pyrite-type SiP2 [Pa-3] by DFT-r2SCAN => density 3.19 g/cm³, energy above competing phases 14 meV/atom, cohesive energy 3.96 eV/atom, states at Fermi level 0.12 per eV per atom